Computed values

Calculations on Ti3N4 (titanium(IV) nitride) in P2/c with DFT-r2SCAN yield an enthalpy of formation of -1.59 eV atom⁻¹.
With DFT-r2SCAN, we obtain for Ti2Cd5Zn2B2 in P-6m2 an enthalpy of formation of -0.32 eV atom⁻¹.
With DFT-r2SCAN, we obtain for LiAl(SO4)2 (lithium aluminum sulfate) in P1 an enthalpy of formation of -2.00 eV atom⁻¹.
Calculations on Li2CaRu3P3 in P4/nmm with DFT-r2SCAN yield an enthalpy of formation of -0.86 eV atom⁻¹.
Calculations on MgZn2P2 in Ibca with DFT-r2SCAN yield an enthalpy of formation of -0.43 eV atom⁻¹.
With DFT-PBE, we obtain for Nd2Sb in I4/mmm an enthalpy of formation of -0.85 eV atom⁻¹.
In the lab, BaI2 (Pnma) shows a formation enthalpy of -602 kJ/mol, or -2.08 eV/atom (298 K). Calculations on BaI2 in P-62m with r2SCAN+rVV10 yield an enthalpy of formation of -2.10 eV atom⁻¹.
With r2SCAN+U+rVV10, we obtain for MnAlBr5 in C2/c an enthalpy of formation of -1.21 eV atom⁻¹.
Calculations on CsScS2 in R-3m with DFT-PBE yield an enthalpy of formation of -1.70 eV atom⁻¹.
Calculations on NaGeN in P6_3mc with r2SCAN+rVV10 yield an enthalpy of formation of -0.27 eV atom⁻¹.
With r2SCAN+U, we obtain for AgCrO3 in C2/c an enthalpy of formation of -1.29 eV atom⁻¹.
With r2SCAN+rVV10, we obtain for pyrite-type CdS2 an enthalpy of formation of -0.50 eV atom⁻¹.
With r2SCAN+rVV10, we obtain for Tl2PbCdSe4 in P3m1 an enthalpy of formation of -0.43 eV atom⁻¹.
With r2SCAN+rVV10, we obtain for KAg2VS4 in Pma2 an enthalpy of formation of -0.75 eV atom⁻¹.
With vdW-DF3-opt2, we obtain for Mg4O3F2 in P-3m1 an enthalpy of formation of -3.14 eV atom⁻¹.
Calculations on Rb3LuCl6 in R-3 with DFT-PBE yield an enthalpy of formation of -2.16 eV atom⁻¹.
Calculations on Ag2PS3 (silver hexathiohypodiphosphate) in P-1 with r2SCAN+D4 yield an enthalpy of formation of -0.26 eV atom⁻¹.
Calculations on BaPdSbF in P4/nmm with DFT-r2SCAN yield an enthalpy of formation of -2.07 eV atom⁻¹.
With r2SCAN+rVV10, we obtain for SeS3I in P-1 an enthalpy of formation of 0.03 eV atom⁻¹.
Calculations on Hg3AsSe4Br in P6_3mc with HSE06+D3 yield an enthalpy of formation of -0.31 eV atom⁻¹.
Experiment gives AlSb (F-43m) a formation enthalpy of -0.26 eV/atom. Calculations on AlSb in F-43m with r2SCAN+rVV10 yield an enthalpy of formation of -0.24 eV atom⁻¹.
With DFT-PBE, we obtain for CeTa2B2 in Pmmn (nonmagnetic calculation) an enthalpy of formation of -0.52 eV atom⁻¹.
Calculations on Cs2FeH5 in C2/m with DFT-r2SCAN yield an enthalpy of formation of -0.10 eV atom⁻¹.
Calculations on Ba3P14 in P-1 with r2SCAN+rVV10 yield an enthalpy of formation of -0.51 eV atom⁻¹.